Simulation summary

- Co₃Mn (space group R-3m, rhombohedral): PBEsol (remark: doubtful) density of states within about 0.2 eV of the Fermi level 1.273 states/eV per atom